crystal	space group	case	method	remark	result
AlN(10$\bar{1}$0) slab with a single H adsorbed on every top-layer N and a single NH$_2$ on every top-layer Al	-	band of the rock of NH2 bonded to Al (6 modes per cell) at the reacting site before the step N-H* + MoO2Cl2 → N-MoO2Cl* + HCl, supercell cross-section 0.9 nm²	r2SCAN+rVV10	-	harmonic wavenumber of the lowest mode in the band 730 cm^-1; ω$_{harm}$ (highest mode of the band) 756 cm^-1
h-boron nitride	-	Vac$_{\mathrm{B}}$-O$_{\mathrm{N}}$, C_2v-symmetric defect with net charge 0, using the measured cell parameters	DFT-HSE06	-	interatomic distance d_O–B from the defect O, averaged over 2 adjacent B atoms 1.384 Å
zircon-type ZrSiO$_4$	-	H$_{\mathrm{i}}$-F$_{\mathrm{O}}$, charge -1, spin 1/2, about C1 symmetry, nucleus: O with 1 Si at 1.61 Å and 2 Zr at 2.19 Å, 2.19 Å from the atom with the most spin, the higher in isotropic coupling's size of 2 such	r2SCAN on HSE06 geometries	-	∫(ρ↑ − ρ↓) dV over the atom's Voronoi cell 0.029 electrons
Si$_3$H$_8$(ads) → SiH$_3$SiH$_2$(ads) + SiH$_3$(ads) on Si-terminated WSi$_2$(112) (tetragonal phase) precovered with 6.4×10¹⁴ Br atoms/cm²	-	cell cross-section 1.24 nm^2	harmonic transition-state theory on optB88-vdW//rev-vdW-DF2	the same calculation in rev-vdW-DF2 missed its lab check on clean surfaces' barriers; the surface itself rearranges; the layer has a lower arrangement that the search missed; the layer rearranges into a higher form than its reference, and a lower one may exist; DFT didn't follow the whole path	log10 of the forward rate constant in s⁻¹ at 200 °C -8.3; log10 of the forward rate constant in s⁻¹ at 300 °C -5.0; log10 of the forward rate constant in s⁻¹ at 400 °C -2.7
MoO$_2$Br$_2$* → MoOBr$_2$* + O* on the Si-terminated Mo$_5$Si$_3$(110) surface	-	-	rev-vdW-DF2	this method missed its lab check; it probably has a faster way to split	activation barrier relative to the adsorbed reactant 0.40 eV; saddle-point energy with respect to the gaseous reactant -2.55 eV
F-terminated α-Al$_2$O$_3$(0001) with a bridging F coverage of 15.3 nm⁻²	-	C atom (in CH2; bonded to 2 H, and to F and Al of the surface) of reacted CH2 (turned into CH2F (with F from the slab, on Al)), 0.73 nm⁻² coverage	HSE06 ΔSCF on r2SCAN+rVV10 geometries	its lab check passed, but had no case like this; other products may be lower	C 1s core-level binding energy (CLBE, from the surface's pre-adsorption vacuum level, aligned to one measured peak) 291.87 eV
4H-silicon carbide	-	O$_{\mathrm{C}}$-C$_{\mathrm{Si}}$, 4H polytype, charge +1, Cs symmetry, atom: the defect's C, with 3 C as neighbours	DFT-r2SCAN	-	highest local vibrational mode (LVM) frequency with only this atom allowed to move 783 cm^-1; Einstein-oscillator wavenumber ν̃_E for one atom vibrating along its second-stiffest axis in an otherwise rigid lattice 776 cm^-1; Einstein wavenumber along the softest principal axis (all other atoms fixed) 471 cm^-1
bare Ti(0001) surface	-	ordered monolayer of the carboxylic acid C9H18O2 (R-COOH → RCOO* + ½ H2, R = octyl), 4.49 molecules/nm², 1 per cell	r2SCAN+rVV10 on rev-vdW-DF2 geometries	this kind of calculation missed its lab check; r2SCAN+rVV10's magnetism here may be an artefact; such changes were mostly too negative; a carboxylate has bent over, and binds through its carbon too; without spin, though the layer may be magnetic	ΔWF upon coating -1.70 eV
perovskite-phase SrTiO$_3$ with Ca occupying 6 of the Sr sites and Zr occupying 6 of the Ti sites in 8 formula units	-	one SQS supercell relaxed to zero stress, P1 symmetry, pseudocubic a ≤ b ≤ c	r2SCAN+rVV10	not checked against measurements; the perovskite cell's tilts and polarity may come from its cation order	average bond angle at anions shared by neighboring octahedra 149.4 degrees; largest absolute difference between a cell angle and 90° 1.4 degrees
a-InGaZnO (In:Ga:Zn = 1:3:6)	-	Ga atom (bonded to 4 O at 1.83 to 1.91 Å) (the higher in coupling of 2 such), pristine, quenched model 5	HSE06 on r2SCAN geometries	such values missed their lab check; a learned potential made the glass	⁷¹Ga quadrupole coupling C_Q (eQV_zz/h) 14.0 MHz
wurtzite GaN	P63mc	Pb on Ga's site, charge 0, spin 1/2, about C3v symmetry, nucleus: Pb with 4 N at 2.23 to 2.25 Å, part of the defect, 2.25 Å from the atom with the most spin	r2SCAN on HSE06 geometries	the isotropic part lacks core polarization	isotropic ²⁰⁷Pb hyperfine coupling a 24043 MHz; anisotropic ²⁰⁷Pb hyperfine constant b (A∥ = a + 2b) -3.31 MHz
hydroxylated ($\bar{1}$11) surface of monoclinic HfO$_2$ with 2.3 terminal OH/nm² and 2.3 bridging OH/nm²	-	band of the Hf-O stretch of OH bonded to two Hf (the lower in wavenumber of 2 such; one mode per cell) at the reacting site after the step O-HfCl3* + H2O → O-HfCl2(OH)* + HCl (earlier: HfCl4 binds at O-H and loses Cl as HCl), supercell cross-section 1.3 nm²	rev-vdW-DF2	not checked against measurements; the product may have lower forms; less sure, as it couples to atoms that were held	IR intensity per cell with the field normal to the surface 17 km/mol
stibnite antimony trisulfide	Pnma	point defect Y$_{\mathrm{Sb}}$, substitutional on Wyckoff letter c (multiplicity 4), sulfur coordination number 5, mean neighbour distance 2.70 Å	DD-RSH-CAM	a lower state may be missing; the carriers may be the host's own	ε(+2/0) − E$_v$ 0.44 eV; E$_c$ − ε(+2/0) 1.37 eV; ε(0/-2) − E$_v$ 1.45 eV; E$_c$ − ε(0/-2) 0.36 eV
NbN	P-6m2	Sn on Nb's site	DFT-r2SCAN	-	Bader charge on Sn 1.18 e; μ(Sn) 0 μB; trace of the relaxation volume tensor 4.4 Å3; shortest tin-nitrogen distance 2.36 Å; shortest tin-niobium distance 2.91 Å
additional beryllium atom in the amorphous Ta$_{50}$C$_{25}$N$_{25}$ matrix	-	optimized from starting points in the largest free-volume pockets, avg. over sites	PBEsol on r2SCAN geometries	the same calculation in r2SCAN missed its lab check; a learned potential made the glass; the glass settled further at some sites; an estimate, as the glass settled further at some sites; single hops understate the barrier to diffusion	solution energy at the transition state of the lowest-barrier hop (bulk Be reference) 0.92 eV
Ni(CO)$_4$(g) + 2 SiH$_3$Cl(g) → NiSi(s) + SiH$_2$Cl$_2$(g) + 4 CO(g) + 2 H$_2$(g)	-	-	rev-vdW-DF2	this method missed its lab check, putting depositions too far uphill	ΔE$_{rxn}$ (electronic) 1.56 eV; Δ$_r$G at 200 °C, p$_i$ = 1 bar for every gas -1.07 eV; Δ$_r$G at 300 °C, p$_i$ = 1 bar for every gas -1.57 eV; Δ$_r$G at 400 °C, p$_i$ = 1 bar for every gas -2.06 eV
Zn-Zr co-doped h-BN-like GaN (8.33% Zn, 8.33% Zr of cation sites), constrained to be planar	-	-2% biaxial strain relative to the wurtzite phase's (0001) plane, one Ga$_{40}$Zn$_4$Zr$_4$N$_{48}$ SQS cell	DFT (LDA)	not checked against measurements	energy relative to the wurtzite film 551.8 meV per formula unit
amorphous In-Ga oxide (In:Ga = 1:2)	-	O atom (bonded to 1 In and 3 Ga; 3.52 Å from the defect) at an O vacancy (charge 0; the missing O was bonded to 2 Ga; nearest metals Ga at 1.6 Å, Ga at 1.7 Å, Ga at 2.6 Å, In at 3.3 Å and In at 3.5 Å)	DFT-r2SCAN	such values missed their lab check; a learned potential made the glass	nuclear quadrupole coupling constant C_Q of ¹⁷O 2.73 MHz; η (EFG) 0.62
bare cubic TaN(100), distorted	-	surface Ta atom (bonded to 5 N, and to O of the adsorbate; 0.6 Å below the adsorbate-free surface's top heavy atom; one of 2 alike) beside intact adsorbed EtCOOH, coverage 0.65 per nm²	r2SCAN+rVV10	the thin slab distorts; the surface is metastable, as it has a lower form; at best metastable, as a reacted form is lower	Ta-N bond length (min) 2.21 Å; distance from Ta to its farthest bonded N neighbor 2.31 Å; bond length between surface Ta and adsorbate O 2.25 Å
monoclinic zirconia	-	O$_{\mathrm{i}}$-Si$_{\mathrm{Zr}}$, charge +1, spin 1/2, about C1 symmetry, nucleus: Zr with 7 O at 2.06 to 2.25 Å, 3.01 Å from the atom with the most spin	PBEsol on HSE06 geometries	the sign means little, as η is near 1	⁹¹Zr nuclear quadrupole coupling constant (NQCC) -22.6 MHz
diamond cubic Si	Fd-3m	Ge on Si's site next to Zn on Si's site, net spin 2 μB at charge 0 and 1 μB at charge -1	HISS	the spin is unsure; from an extrapolated curve; such barriers missed their lab check, and real ones can be far lower	classical activation energy for electron capture at charge 0, from the CC diagram 0.84 eV; classical hole trapping barrier from configuration-coordinate potential energy curves, defect charge -1 before capture 0.19 eV
near-interfacial V_O defect with one H atom added, a-SiO$_2$ on a-InGaZnO$_4$	-	0.1 Å into the a-SiO$_2$ from interface 2	DFT-HSE06	one site in one model; this method missed its lab check	A$_{iso}$(115In) of the atom with the highest spin population, q = 0 6851.3 MHz
cubic yttrium oxide	Ia$\bar{3}$	point defect Fe$_{\mathrm{Y}}$, charge +1, spin 2, on the Y site with 6 O at a mean 2.28 Å, about Ci symmetry, nucleus: Fe with 6 O at 1.94 to 2.26 Å, part of the defect and with the most spin	DFT-HSE06	transition-metal guests' couplings missed their lab check; the orbital term is left out, and may be large	principal component of the ⁵⁷Fe hyperfine tensor (smallest in absolute value) -7.31 MHz; intermediate-magnitude eigenvalue of the iron-57 hyperfine A-tensor -15.4 MHz; largest-magnitude principal value of the ⁵⁷Fe hyperfine tensor -15.5 MHz; ⁵⁷Fe Fermi contact hyperfine term due to core spin polarization -32.7 MHz
cuprite cuprous oxide	-	H$_{\mathrm{i}}$-Cl$_{\mathrm{O}}$, charge -2, C1 symmetry, local vibrational mode: the highest of 3, mainly a stretch of Cu-H	HSE06 at r2SCAN's lattice	the structure may be metastable in r2SCAN	ν$_{harm}$ 1652 cm^-1
Ba-substituted polar orthorhombic Hf$_{0.5}$Zr$_{0.5}$O$_2$ with Ba on 3.12% of cation sites and 1.56% of the O sites vacant to compensate it	-	(001) film, +3% biaxial strain, Zr$_{16}$Hf$_{15}$BaO$_{63}$ SQS cell, homogeneous polarization switching via Pbcm with O crossing the cation planes	r2SCAN+rVV10	not checked against measurements	polarization reversal barrier 156.7 meV per formula unit; reaction energy of polarization switching, E$_{final}$ − E$_{initial}$, without dopant rearrangement 1.4 meV per formula unit; P$_{sp}$ (half the switching charge along c) 71.5 μC/cm²
indium nitride (InN)	-	N vacancy, charge state +1, free-carrier scattering neglected, directionally averaged	HSE06 (partly with r2SCAN force constants) + T-matrix and Boltzmann transport	the same calculation in r2SCAN missed its lab check on dopants that give free carriers; the defect's scattering is probably a little low; a lower structure may have been missed; this charge state may not be the stable one	lattice thermal conductivity (LTC) with 1 × 10^17 defects/cm^3 at room temperature 132 W m⁻¹ K⁻¹; lattice thermal conductivity at room temperature for a defect concentration of 1 × 10¹⁸ cm⁻³ 126 W m⁻¹ K⁻¹; κ$_L$ at room temperature with 1 × 10¹⁹ defects/cm³ 95.8 W m⁻¹ K⁻¹; lattice heat conductivity for 1 × 10²⁰ defects per cubic centimetre at room temperature 44.4 W m⁻¹ K⁻¹; κ$_{ph}$ (T = 300 K, n$_{def}$ = 1 × 10²¹ cm⁻³) 15.5 W m⁻¹ K⁻¹
first transition structure for solution-phase hydrolysis by water of the Si–N linkage of Si(OH)$_3$–NHSiH$_3$, a silicon nitride cluster model	-	2 further explicit waters, in pure water, associative path; at this point: Si-O forms and 2 H transfers	B3LYP-D4/C-PCM	-	length of the Si–N bond to the leaving group 1.960 Å; imaginary frequency (absolute value) 1042 cm^-1; Si···O distance for the bond being formed 1.941 Å; attack angle relative to the bond to the leaving group 177 degrees
a free-standing (100) film of 4 cation layers cut from polar orthorhombic (Pca21) Hf0.5Zr0.5O2	-	polar axis c, Hf and Zr in alternate planes, with 2 H2O taken up on each face per 26 Å² cell	one-shot HSE06 on r2SCAN+rVV10 orbitals and geometries	the same calculation in r2SCAN+rVV10 missed its lab check	surface energy σ (mean of both faces, relative to the crystal and free H2O at 0 K) 0.01 J m⁻²
a shorted capacitor of polar (Pca21) Hf0.5Zr0.5O2 (111) between Ir(111) electrodes	-	6 cation planes thick, ordered alloy, fcc Ir strained to fit the film, abrupt single-domain model, polarization counted from cubic fluorite, with 1/2 F added for each outermost cation at its top interface, at the top electrode	PBEsol with a finer k-mesh on r2SCAN+rVV10 geometries	the same calculation in r2SCAN+rVV10 missed its lab check; includes any change in the interface's bonding	Δφ$_{Bn}$ on switching P from pointing toward the electrode to pointing away from it -0.11 eV
carbon (C)	Fd$\bar{3}$m	N$_{\mathrm{C}}$-Mg$_{\mathrm{C}}$, charge 0, spin 1/2, about Cs symmetry, nucleus: N with 3 C at 1.48 Å and 1 Mg at 1.80 Å, part of the defect, 3.04 Å from the atom with the most spin	DD-PBE0 on HSE06 geometries	-	¹⁴N isotropic hyperfine coupling constant -1.48 MHz; nitrogen-14 anisotropic hyperfine parameter (A∥ − a)/2 0.13 MHz; ¹⁴N NQCC -7.08 MHz; ∫(ρ↑ − ρ↓) dV over the atom's Voronoi cell 0.000 electrons
α-cristobalite SiO2(101) with 4.9 single silanols per nm²	-	reaction Sn-O-H* + LaCp3 → Sn-O-La(C5H5)2* + CpH (next cycle's ligand exchange; following O-H* + SnCl4 → O-SnCl3* + HCl and then O-SnCl3* + H2O → O-SnCl2(OH)* + HCl and then O-SnCl2(OH)* + H2O → O-SnCl(OH)2* + HCl and then O-SnCl(OH)2* + H2O → O-Sn(OH)3* + HCl; the grafted Sn is bonded to one O and one OH of the surface), 1.63 nm² cell	rev-vdW-DF2//r2SCAN+rVV10	not checked against measurements; the starting surface has a lower form	E(pre-reaction complex) − E(surface) − E(gas-phase reactant) -1.39 eV; reaction energy after byproduct desorption, relative to the separated reactants -0.16 eV; E(separated products) − E(separated reactants) at the best site found -0.74 eV; ΔE (separated reactants → adsorbed products, before desorption) -1.17 eV; E$_{des}$ of the gas-phase product 1.00 eV
non-crystalline InGaZnO$_4$ formed by cooling at 3 kelvin per picosecond	-	O atom (bonded to 1 In and 2 Ga at 1.82 to 2.13 Å), pristine, quenched model 6	DFT-r2SCAN	such values missed their lab check; a learned potential made the glass	nuclear quadrupole coupling constant C_Q of ¹⁷O 5.96 MHz; η (EFG) 0.11